First-principles data

amorphous phase of In-Ga-Zn-O with 2:1:1 cation stoichiometry, Zn atom (bonded to 4 O; 3.78 Å from the defect) at an O vacancy holding one H (charge +1; as H on metal; the missing O was bonded to 1 In, 1 Ga and 1 Zn; nearest metals Zn at 1.7 Å, In at 2.1 Å, Ga at 2.5 Å, Ga at 3.0 Å and Zn at 3.6 Å)
functional: r2SCAN meta-GGA
remark: such values missed their lab check; a learned potential made the glass; includes a lasting rearrangement of the glass
quadrupole coupling C_Q of ⁶⁷Zn: -20.1 MHz
field-gradient asymmetry η: 0.78

conversion of adsorbed CoCl2 and adsorbed aluminum into adsorbed AlCl and adsorbed CoCl on Co(0001)
functional: r2SCAN+rVV10//rev-vdW-DF2
remark: the same calculation in rev-vdW-DF2 missed its lab check; the saddle has no imaginary mode on a rigid slab; the saddle is only one stage's, and another may be higher; DFT didn't follow the whole path
activation barrier from the separately adsorbed reactants: 0.00 eV

H-covered 4H-SiC(0001), reaction SiCl2(g) + H* → SiHCl2* (insertion in a surface bond) at a surface Si atom, 0.98 nm² surface cell
functional: ωB97M-V//r2SCAN+rVV10
remark: not checked against measurements
activation barrier (from the adsorbed state): 0.89 eV
transition-state energy (relative to the separated reactants): 0.58 eV
reverse barrier: 1.72 eV
overall barrier (largest rise from any state to a later one): 0.89 eV

the gas-phase dissociative electron attachment e⁻ + SiH3(NHMe) → SiH2(NHMe) + H⁻
functional: ωB97M-V//ωB97X-D3(BJ)
remark: not checked against measurements
thermochemical threshold energy at 0 K: 3.07 eV

reaction Mo(acac)2* + O* → Mo(acac)* + CH3C(O)2CHC(CH3)O* on Mo(110), acac: acetylacetonate
functional: optB88-vdW//rev-vdW-DF2
remark: the same calculation in rev-vdW-DF2 missed its lab check; the saddle has no imaginary mode on a rigid slab; the saddle is only one stage's, and another may be higher; DFT didn't follow the whole path
activation barrier from the separately adsorbed reactants: 2.77 eV

a-SiO2 functionalized with OH at 4.1 groups/nm², reacted NF3 (split into FNO (with O from the slab, with no bond to the surface) and 2 × F (on Si)), at a coverage of 0.69/nm²
functional: r2SCAN on r2SCAN+rVV10 geometries
remark: one small patch, and a learned potential made the glass; the surface is metastable, as it has a lower form; other products may be lower
shift of the vacuum level by the adsorbate (relative to the adsorbate-free surface): -0.13 eV

α-quartz germanium dioxide, fluorine substitutional on oxygen (F_O), lowest formation energy configuration for each q
functional: HSE06 hybrid DFT
remark: not checked against measurements
relaxation volume (charge -1, Fermi level at the valence band top): 0.6 Å³
relaxation volume (charge -1, Fermi level at the conduction band bottom): -8.3 Å³
slope of the formation energy with tensile biaxial strain in the (001) plane (charge -1, Fermi level at the valence band top): -31 meV/%
slope of the formation energy with tensile strain under uniaxial stress along [100] (charge -1, Fermi level at the valence band top, minimum over orientations): -19 meV/%
slope of the formation energy with tensile strain under uniaxial stress along [100] (charge -1, Fermi level at the valence band top, maximum over orientations): -5 meV/%

clean 2×1 surface of pseudomorphic Si0.5Ge0.5(001) with the Si in-plane lattice parameter (in-plane strain −2.0%), reaction Ge (adatom) + Si (top layer) → Ge (top layer) + Si (adatom) (an adatom's exchange into the top layer), 2.36 nm² surface cell
functional: transition-state theory on r2SCAN+rVV10
remark: not checked against measurements; one random arrangement of the alloy
log10 of the rate constant of crossing the barrier in s⁻¹ (400 °C): 4.4
log10 of the rate constant of crossing the barrier in s⁻¹ (600 °C): 6.3
log10 of the rate constant of crossing the barrier in s⁻¹ (800 °C): 7.6
log10 of the rate constant of crossing the barrier in s⁻¹ (1000 °C): 8.5

Sb in place of one W atom 2.2 Å below the W(110) surface
functional: rev-vdW-DF2
height of Sb above the clean surface's top atoms: -2.14 Å
displacement of Sb from the lattice site: 0.02 Å
distance from Sb to the nearest W: 2.78 Å
Bader charge of Sb: -0.16 e
largest displacement of a host atom: 0.13 Å

CHCHCH(a) → CHCHC(a) + H(a) on the Al-terminated (100) face of RuAl
functional: rev-vdW-DF2
remark: not checked against measurements
reaction energy (each species adsorbed separately): 0.81 eV

clean Si(100)-p(2×2) buckled-dimer surface after addition of 5.1 HCl per nm², recoil ejection of Cl from the surface, 1.18 nm² slab at 0 K, outermost Cl with 1 bond to substrate Si, launched at 5.14 eV along the outward normal, single run
functional: r2SCAN molecular dynamics
force pulling the Cl back (at 10.11 fs): 2.73 eV/Å
force pulling the Cl back (at 22.4 fs): 2.41 eV/Å
force pulling the Cl back (at 35.6 fs): 1.90 eV/Å
force pulling the Cl back (at 55.4 fs): 1.08 eV/Å
force pulling the Cl back (at 79.6 fs): 0.43 eV/Å

amorphous In-Ga-Zn oxide (In:Ga:Zn = 1:1:4), O atom (of a hydroxyl; neighbours In at 2.27 Å (which has 6 O), In at 2.32 Å (6 O), In at 2.44 Å (5 O); H at 1.004 Å; 1.0 Å from the defect) at interstitial H (charge -1; as a hydroxyl; nearest metals Ga at 2.5 Å, In at 2.5 Å, In at 2.6 Å, In at 2.7 Å and Zn at 2.8 Å)
functional: LAK on r2SCAN geometries
remark: such values missed their lab check; a learned potential made the glass; it may ionize in a larger cell; metals trap two of the electrons, and in HSE06 such forms are almost never as stable as charge +1; includes a lasting rearrangement of the glass
quadrupole coupling C_Q of ¹⁷O: -3.79 MHz
field-gradient asymmetry η: 0.40

Y2AlGe3 in Pnma, r2SCAN structure, axes b < a < c
functional: LAK + Boltzmann transport with a constant relaxation time
remark: the same calculation in r2SCAN missed its lab check on Hall coefficients for a constant mean free path; a component's sign depends on the scattering that is assumed; so anisotropic that a polycrystal's value can lie far from the mean
ordinary weak-field Hall coefficient at 295 K (negative if electron-like) (field along a): -5.56 ×10⁻¹⁰ m³/C
ordinary weak-field Hall coefficient at 295 K (negative if electron-like) (field along b): -0.687 ×10⁻¹⁰ m³/C
ordinary weak-field Hall coefficient at 295 K (negative if electron-like) (field along c): 5.37 ×10⁻¹⁰ m³/C
ordinary weak-field Hall coefficient at 295 K (negative if electron-like) (averaged over directions): -0.293 ×10⁻¹⁰ m³/C

copper (Cu) in Fm-3m, #225, (111) cleavage through a layer of substitutional Zr on Cu sites, Γ_Zr = 4.52 nm⁻² (1 per 4 primitive 2D cells), cell charge q = 0, cleaved between atomic planes spaced by 2.06 Å
functional: r2SCAN meta-GGA
rigid separation energy (at a rigid opening of 0.25 Å): 0.238 J/m²
rigid separation energy (at a rigid opening of 0.45 Å): 0.602 J/m²
rigid separation energy (at a rigid opening of 0.51 Å): 0.720 J/m²
rigid separation energy (at a rigid opening of 0.65 Å): 0.991 J/m²
rigid separation energy (at a rigid opening of 0.9 Å): 1.436 J/m²
rigid separation energy (at a rigid opening of 1.4 Å): 2.081 J/m²

reaction Ti(N(CH3)2)* + H* → Ti* + HN(CH3)2* on Si-terminated TiSi(210) (axes b < c < a)
functional: harmonic transition-state theory on r2SCAN+rVV10//rev-vdW-DF2
remark: the same calculation in rev-vdW-DF2 missed its lab check on barriers; the saddle is only one stage's, and another may be higher; DFT didn't follow the whole path
log10 of the forward rate constant in s⁻¹ (200 °C, per site at unit coverages): -5.8
log10 of the forward rate constant in s⁻¹ (300 °C, per site at unit coverages): -2.6
log10 of the forward rate constant in s⁻¹ (400 °C, per site at unit coverages): -0.3
log10 of the backward rate constant in s⁻¹ (300 °C, per site at unit coverages): 3.3

polar o-Hf0.5Zr0.5O2 with 6.25% of the cations replaced by Dy and 1.56% of the O sites left vacant as compensation, zero stress, single Hf15Zr15Dy2O63 SQS, single domain, axis 1 ∥ long axis, axis 3 ∥ P (fluorite reference)
functional: HSE06 hybrid DFT
remark: not checked against measurements
piezoelectric constant d33: -1.6 pm/V
piezoelectric constant d31: -3.3 pm/V
piezoelectric constant d32: -2.2 pm/V
piezoelectric constant d15: -3.5 pm/V
piezoelectric constant d24: 6.4 pm/V
piezoelectric constant d33,f of a clamped film (along c): -3.15 pm/V

organosilicate glass (SiCOH) with one methyl group to three Si (modelled as Si30C10O55H30), reaction Si-CH3 + H2 → Si-H + CH4 of one molecule with one Si-CH3 bond, at one 1.83 Å bond picked as typical, with the attacked Si bonded to 3 O and 1 C, and the leaving C to 3 H and 1 Si at angles of 110°, 111° and 112° to the bond
functional: PBE0-D3(BJ) on r2SCAN+rVV10 geometries
remark: the same calculation in r2SCAN+rVV10 missed its lab check on reaction energies; the glass is a bond-switching model
reaction energy (from the free gas and the empty glass, with the by-product removed to the gas, negative if favourable): -0.04 eV

molybdenum borocarbide (Mo2BC) in Cmcm, #63, structure optimized with r2SCAN, axes chosen so that b > a > c
functional: r2SCAN + SOC
remark: the lattice has imaginary phonons at 295 K in one or more functionals
mean Fermi velocity: 5.35 ×10⁵ m/s

NbAs in I41md, free-standing 1.18 nm thick (001) film, 8 atomic layers, unlike faces with the top one Nb-terminated, with 8.3 O atoms/nm² adsorbed in an ordered layer on the top face
functional: r2SCAN meta-GGA
relaxed interlayer spacing (layers 1 and 2 from the top): 1.208 Å
relaxed interlayer spacing (layers 2 and 3 from the top): 1.915 Å
relaxed interlayer spacing (layers 3 and 4 from the top): 1.001 Å

ZrO2:Ce (Pca2₁, Ce on 6.25% of cation sites), (111) film, in-plane biaxial strain 0%, a single quasi-random Zr30Ce2O64 configuration
functional: HSE06 on r2SCAN+rVV10 geometries
remark: not checked against measurements
theoretical band gap (counting any defect levels): 3.97 eV

indium zinc oxide (amorphous, 5 In per 1 Zn), In atom (neighbours O at 2.04, 2.08, 2.08 and 2.17 Å; nearest metal Zn at 3.04 Å; 2.03 Å from the defect) at an O vacancy (charge +1; the missing O was bonded to 3 In; nearest metals In at 1.8 Å, In at 2.0 Å, In at 2.2 Å, In at 3.6 Å and In at 3.6 Å)
functional: r2SCAN meta-GGA
remark: a learned potential made the glass; this form is never the stable one in HSE06
net s spin on the atom (in its PAW sphere): 0.007 electrons
net p spin on the atom (in its PAW sphere): 0.011 electrons
net d spin on the atom (in its PAW sphere): 0.012 electrons

removal of one chlorine atom from an isolated TaF3Cl2 molecule to leave TaF3Cl
functional: PBE0-D3(BJ)//ωB97X-D3(BJ)
remark: not checked against measurements
bond dissociation energy at 0 K: 4.15 eV

gaseous Si(NMe2)3(NEtMe), name: tris(dimethylamino)(ethylmethylamino)silane
functional: binary-encounter-Bethe (BEB) theory on Hartree-Fock orbitals with an ωB97M-V threshold
remark: not checked against measurements
electron-impact ionization rate coefficient (Maxwellian electrons, kT = 2 eV): 1e-15 m³/s
electron-impact ionization rate coefficient (Maxwellian electrons, kT = 3 eV): 7e-15 m³/s
electron-impact ionization rate coefficient (Maxwellian electrons, kT = 5 eV): 4.4e-14 m³/s
electron-impact ionization rate coefficient (Maxwellian electrons, kT = 10 eV): 2.3e-13 m³/s

disilicon dinitride oxide (Si2ON2) in Cmc21, #36, phosphorus substitutional on oxygen (P_O), Δμ_i = 0 for all elements, relative to the elemental phases
functional: rev-vdW-DF2 with HSE06 band edges
remark: not converged with the cell's size; not checked against measurements
formation energy with Fermi level in mid gap: 6.30 eV
most stable charge with Fermi level in mid gap: -1 e

cubic dysprosium oxide, carbon interstitial (C_i)
functional: r2SCAN meta-GGA
remark: this charge state isn't settled
Bader charge of the C atom (defect charge +4): 2.30 e
Bader charge of the C atom (defect charge +2): 1.09 e
Bader charge of the C atom (defect charge +1): 0.39 e
Bader charge of the C atom (defect charge 0): -0.15 e
Bader charge of the C atom (defect charge -1): -0.62 e
Bader charge of the C atom (defect charge -2): -1.13 e

A15 Nb3In, structure optimized with r2SCAN
functional: r2SCAN + Boltzmann transport with a constant mean free path
remark: this method missed its lab check; the lattice has imaginary phonons at 295 K in one or more functionals; the mean Hall coefficient's sign depends on the scattering that is assumed; the bands' parts of the mean Hall coefficient nearly cancel, so unequal scattering could change even its sign
ordinary weak-field Hall coefficient at 295 K (negative if electron-like): -0.558 ×10⁻¹⁰ m³/C

amorphous phase of In-Ga-Zn-O with 1:3:2 cation stoichiometry, random atom, in the absence of defects
functional: LAK ΔSCF on r2SCAN geometries
remark: not checked against measurements; a learned potential made the glass
core-level O 1s binding-energy shift (relative to its element's mean in the defect-free film, mean over the 4 sites where it's bonded to 1 In, 1 Ga and 1 Zn): -0.36 eV
core-level Zn 2p binding-energy shift (relative to its element's mean in the defect-free film, mean over 12 sites): -0.10 eV
core-level Zn 2p binding-energy shift (relative to its element's mean in the defect-free film, lowest of 12 sites): -0.43 eV
core-level Zn 2p binding-energy shift (relative to its element's mean in the defect-free film, highest of 12 sites): 0.36 eV
scatter (1σ) of the core-level Zn 2p binding-energy shift (over 12 sites): 0.21 eV
core-level Zn 2p binding-energy shift (relative to its element's mean in the defect-free film, mean over the 5 sites where it's bonded to 4 O): -0.16 eV

monoclinic P21/c Hf0.5Zr0.5O2 doped with 6.25% Ti on the cation sites, polar-phase (001) in-plane lattice, ε_∥ = +2%, this phase in its lowest-energy epitaxial orientation, single quasirandom Hf15Zr15Ti2O64 supercell
functional: r2SCAN+rVV10
remark: not checked against measurements
energy relative to the polar Pca21 film: -68.9 meV per formula unit

gas-phase dissociation SiMe3Br⁺ → SiMe3⁺ + Br
functional: ωB97M-V//ωB97X-D3(BJ)
remark: not checked against measurements
dissociation energy at 0 K: 0.68 eV

CHCHCHC on N/Ti-terminated TiN(100)
functional: r2SCAN+rVV10//rev-vdW-DF2
remark: the same calculation in rev-vdW-DF2 missed its lab check
formation energy (against CH4(g) and H2(g)): 6.61 eV

indium gallium oxide (amorphous, 3 In per 1 Ga), O atom (bonded to 3 In and 1 Ga; 3.00 Å from the defect) at an O vacancy holding one H (charge -1; as H on metal; the missing O was bonded to 3 In and 1 Ga; nearest metals Ga at 1.3 Å, In at 1.7 Å, In at 2.6 Å, In at 2.6 Å and In at 3.7 Å)
functional: LAK on r2SCAN geometries
remark: such values missed their lab check; a learned potential made the glass; metals trap two of the electrons, and in HSE06 such forms are almost never as stable as charge +1
quadrupole coupling C_Q of ¹⁷O: 2.79 MHz

CuAu-ordered Ga0.5Al0.5As in P-4m2, #115, indium substitutional on gallium (In_Ga), chemically ordered alloy
functional: r2SCAN meta-GGA
Bader charge of the In atom (defect charge 0): 0.84 e